Formula  System  Theory  Remark  Result
SiO2 on Si0.5Ge0.5(001) strained to Si  Si atom (bonded to 3 O at 1.61 to 1.64 Å and 1 Si at 2.41 Å; 1.2 Å from the defect's centre; 3.3 Å into the amorphous SiO2 from the interface) at an O vacancy (charge 0; 2.7 Å into the amorphous SiO2 from the interface) in a stack  r2SCAN ΔSCF on HSE06 geometries  atoms' shifts narrowly missed their lab check; one small model of the interface; the alloy is an ordered stand-in; the frozen core made Si's shifts 12% too large in test molecules; includes this model's interface dipole  core-level Si 2p binding-energy shift (relative to the mean line inside the Si0.5Ge0.5 without the defect) 3.17 eV
gas-phase dissociation GaMe(SMe)⁺ → GaMe + SMe⁺ (rearranged)  -  ωB97M-V//ωB97X-D3(BJ)  not checked against measurements  dissociation energy at 0 K 3.23 eV
Sc-for-Hf substitution in a metal-insulator-metal structure of monoclinic HfO₂(010) with Mo(110) contacts and 5.6 nm⁻² of excess O  interface 1, m-HfO₂ side, 3.2 Å from the electrode's surface plane, site bonded to 7 O, 9.4×10¹³ /cm²  HSE  one site in one model  number of Bader electrons that the electrode gains from the defect -0.38; Bader charge of the Sc atom 2.17 e
bilayer CaBr₂ in the CdI₂ structure, parallel, AbC AbC stacked  stacking sequence read from the bottom up, capital letters denote anions  rev-vdW-DF2  not checked against measurements; sensitive to the choice of valence shells  interlayer spacing between the facing atomic planes 3.147 Å
Cu solute at the Ir(111)∥BLG coincidence-lattice interface  most stable solute position, coverage one atom per 0.83 nm², 13:16 matching of surface cells, rotation 13.9°, graphene strain -0.5% and -0.5%  r2SCAN+rVV10  an idealized interface, with no sites tried inside the graphene  shortest Cu-Ir distance from the solute 2.72 Å; shortest Cu-C distance from the solute 3.52 Å; Bader charge of the Cu solute 0.32 e; Hirshfeld magnetic moment of the Cu solute 0.00 μB; Voronoi volume of the Cu solute 17.7 Å³
reaction MoCp(CO)2(NO)* → Mo(CO)2(NO)* + (Cp)* on Mo(110) precovered with 9.1 NH per nm²  surface cell area 1.75 nm²  optB88-vdW//rev-vdW-DF2  the same calculation in rev-vdW-DF2 missed its lab check on clean surfaces' barriers; the layer has a lower arrangement that the search missed; the layer rearranges into a higher form than its reference, and a lower one may exist; a lower path may have been missed; DFT didn't follow the whole path  activation barrier from the adsorbed reactant 4.00 eV; energy of the transition state relative to the gas-phase reactant -1.00 eV
bare anatase TiO2(101)  ordered monolayer of the phosphonic acid C11H23O3P (R-PO(OH)2 → RPO3H* + H*, R = undec-10-enyl, H* on a surface anion), 5.17 molecules per nm², 2 per cell  rev-vdW-DF2  this kind of calculation missed its lab check; such changes were mostly too negative; protons moved, so the layer isn't quite the equation's product  change in work function on coating (the step in the vacuum level, with no band bending) -1.16 eV
second intermediate in the aqueous cleavage of the Si-As bond of Si(OH)3-AsH2 (a cluster model of arsenic-doped silicon) by HF2⁻  3 further explicit waters, etchant at 1 mol/L, associative path; at this point: with the bond broken and a new group on the center  ωB97M-V/SMD//B3LYP-D4  -  intrinsic atomic orbital charge on the leaving As -0.67 e
transition state of the gas-phase protolysis TiCpCl3 + N2H4 → Ti(NH2NH)Cl3 + CpH  on the singlet potential energy surface  ωB97X-D3(BJ)  -  magnitude of the imaginary frequency 1306 cm-1; total Hirshfeld charge on the first reactant's atoms -0.27 e
zinc blende GeSi  silver incorporated on the silicon sublattice, ordered alloy, defect charge +1, spin state S = 1, approximate point group Cs  PBEsol on HSE06 geometries  -  net spin on all the Ag atoms 0.23 electrons; net spin on all the Ge atoms 1.14 electrons; net spin on all the Si atoms 0.64 electrons
bare Si(111), with adatoms and rest atoms (2×2)  O atom (in C2H4O2; bonded to H and C) of reacted acetic acid (inserted into a surface Si-Si bond), coverage 0.65 per nm²  PBEsol ΔSCF on r2SCAN+rVV10 geometries  the real surface's full reconstruction is left out; other products may be lower  core-level O 1s binding energy (from the vacuum level of the adsorbate-free surface, calibrated to one measured line) 536.71 eV
reaction SiH₂I₂* → SiHI₂* + H* on Si-terminated TaSi₂(10-12) precovered with 7.9 CH₃ per nm²  surface cell area 1.53 nm²  optB88-vdW//rev-vdW-DF2  the same calculation in rev-vdW-DF2 missed its lab check on clean surfaces' barriers; the layer has a lower arrangement that the search missed; the surface itself rearranges; the saddle is mainly another motion than the bond's breaking; it binds differently on the clean surface; the clean surface's value is doubtful  energy of the transition state less that on the clean surface, both relative to the gas 1.15 eV